First-principles data

| Compound | Space group | System | Functional | DOS within ~0.4 eV of E_F [states/eV per atom] |
|---|---|---|---|---|
| Zr₃Ti₂Si₃ | P6₃/mcm, No. 193 | neutral interstitial B, 32-atom cell | PBE | 0.619 |
| AgAl | Pmmn, No. 59 | neutral interstitial H, under -1.2% of biaxial strain in the (010) plane, 32-atom cell | r²SCAN | 0.252 |
| SrZrPd4Ga4 | Cmm2 | - | PBE | 0.592 |
| MoH | P42/mmc | - | PBE | 0.564 |